Ca2Au2Zn (space group Immm, No. 71) by r²SCAN => unscreened free-carrier plasma energy ħω_p 5.28 eV, lowest unscreened intraband plasma energy over electric-field directions 4.46 eV, lowest plasmon energy 4.12 eV, photon-energy span of the clear window above the plasmon 0.00 eV, localized surface plasmon resonance quality factor −ε1/ε2 at 633 nm 2.0, percentage of solar radiation absorbed by an opaque slab 26 %
TbRh4B4 (space group P42/nmc) by r²SCAN => K0 244 GPa